Simulation summary

r²SCAN predicts that B2CaGeO6 (space group #148) (evaluated at temperature T = 600 K) has an a-axis lattice thermal conductivity of 7.6 W m⁻¹ K⁻¹, a κ_L along b of 7.6 W m⁻¹ K⁻¹ and a c-axis phonon thermal conductivity k_ph of 4.1 W m⁻¹ K⁻¹.